| Formula | Symmetry | Case | Functional | Remark | Calculated E<sub>g</sub> [eV] |
|---|---|---|---|---|---|
| CSi<sub>2</sub>Ge | Pmn2<sub>1</sub>, #31 | - | r2SCAN | - | 0.00 |
| ZrAgIn<sub>2</sub> | P4/mmm, #123 | - | r2SCAN | - | 0.00 |
| Cu<sub>2</sub>Ge<sub>3</sub>O<sub>8</sub> | C2/m, #12 | (100) surface plane, d<sub>slab</sub> = 4.8 Å | PBEsol+DMFT | not the ground state | 4.19 |
| IrAgGe<sub>2</sub> | Pmn2<sub>1</sub>, #31 | - | PBEsol | - | 0.00 |